{"compound": "W-segregated Rh(111)/wz-AlN(0001̄) coincidence interface, N-terminated", "system": "one solute atom per 0.75 nm², matched at 4:3 surface cells, rotated by 30°, AlN strained by -0.1% and -0.1%", "method": "r2SCAN meta-GGA", "remark": "this method missed its lab check; an idealized interface, with no sites tried inside the AlN; includes a transfer of charge that parted faces wouldn't have", "solute-induced change in the work of separation per solute atom in the Rice-Wang model, solute on the AlN side after fracture (negative = embrittling) [eV]": -0.16, "W_sep(segregated) − W_sep(clean) per unit area, solute on the AlN fracture surface [J m-2]": -0.03}